{"formula": "Cd3Zn2S3Te2", "sg": "Cm, #8", "xc": "r2SCAN", "electron effective mass m* [m_0]": 0.13}
{"formula": "MgZn2SSe2", "sg": "I-4m2", "xc": "HSE03", "electron effective mass m* [m_0]": 0.18}
{"formula": "PbCdSnS3", "sg": "P3m1, #156", "xc": "PBEsol", "remark": "doubtful", "electron effective mass m* [m_0]": 0.26}
{"formula": "InAt3", "sg": "C2/m, #12", "xc": "MS-B86bl", "electron effective mass m* [m_0]": 0.18}
{"formula": "PbZn3SSe3", "sg": "Pmm2, #25", "xc": "r2SCAN", "electron effective mass m* [m_0]": 0.28}
{"formula": "strontium metasilicate", "sg": "R-3m, #166", "xc": "TASK", "electron effective mass m* [m_0]": 0.48}
{"formula": "2H-tungsten disulphide", "case": "free-standing 2D crystal, 4-layer-thick film", "xc": "r2SCAN+D3(BJ)", "electron effective mass m* [m_0]": 0.57}
{"formula": "GaAl3InBP6", "sg": "Cm, #8", "xc": "PBEsol", "electron effective mass m* [m_0]": 0.38}
{"formula": "Zn3As2O8", "sg": "P-1", "xc": "vdW-DF-cx", "electron effective mass m* [m_0]": 0.32}
{"formula": "Sr6S5Se", "sg": "C2/m", "xc": "r2SCAN+rVV10", "remark": "doubtful", "electron effective mass m* [m_0]": 0.41}
{"formula": "Cd4HgS4Te", "sg": "Cm", "xc": "r2SCAN+rVV10", "electron effective mass m* [m_0]": 0.10}
{"formula": "In2TeSe", "sg": "Cm, #8", "case": "free-standing 2D crystal, layer count 1", "xc": "HISS", "electron effective mass m* [m_0]": 0.30}